Simulation summary

| Crystal | System | Method | Height gain of the SiF after 8.8 fs [angstrom] | Height gain of the SiF after 19.3 fs [angstrom] | Height gain of the SiF after 31.3 fs [angstrom] | Height gain of the SiF after 44.8 fs [angstrom] | Height gain of the SiF after 61.3 fs [angstrom] | Height gain of the SiF after 80.8 fs [angstrom] |
|---|---|---|---|---|---|---|---|---|
| pristine Si(100) in the p(2×2) buckled-dimer reconstruction after an uptake of 0.8 HF nm⁻² | recoil ejection of SiF from the surface, individual trajectory after a 8.317 eV surface-normal kick toward the vacuum on SiF as a whole, linked to the slab by 3 Si–Si bonds, its Si located 1.49 Å below the uppermost atom, 1.18 nm² cell at 0 K | r2SCAN molecular dynamics | 0.50 | 1.04 | 1.54 | 2.01 | 2.52 | 3.03 |